rev-vdW-DF2 gives Ba2SrIn (space group P4/mmm) a bulk modulus B of 14 GPa.

HSE06 hybrid DFT gives hexagonal LaPtZn (space group P63/mmc) a bulk modulus B of 86 GPa.

GGA-PBEsol gives triclinic ordered CuIn0.5Al0.5S1.5Se0.5 (space group P1) a bulk modulus B of 79 GPa.

GGA-PBEsol gives cubic AsCu3Se4 (space group P-43m) a bulk modulus B of 73 GPa.

GGA-PBEsol gives orthorhombic Ba2Ge6PdPt (space group Amm2) a bulk modulus B of 83 GPa.

HSE06 hybrid DFT gives tetragonal LiPdZr4 (space group P4/mmm) a bulk modulus B of 72 GPa.

PET-OMat-S (machine-learned potential) gives WMoIrAl (space group Pmmm) a bulk modulus B of 245 GPa.

r²SCAN+D3(BJ) predicts that triclinic As4O3S (space group P1) has a bulk modulus B of 25 GPa.